Computed values

- monoclinic CdCoSe2 (Cm): MACE-MPA-0 (machine-learned potential) E_f -0.21 eV per atom